formula & case & theory & remark & ΔH of reaction at 298 K [kJ mol⁻¹] & ΔG$_r$ at 1 bar and 100 °C [kJ mol⁻¹] & ΔG$_r$ at 1 bar and 200 °C [kJ mol⁻¹] & ΔG$_r$ at 1 bar and 300 °C [kJ mol⁻¹] & ΔG$_r$ at 1 bar and 400 °C [kJ mol⁻¹] \\
\hline
oxidative addition of HF to Rh(acac)(CO) to form RhH(acac)F(CO) in the gas phase & acac: acetylacetonate & ωB97M-V//ωB97X-D3(BJ) & this method missed its lab check on transition metals' reaction enthalpies; a species has a lower, rearranged form & -47.1 & 5.5 & 19.7 & 33.9 & 48.0 \\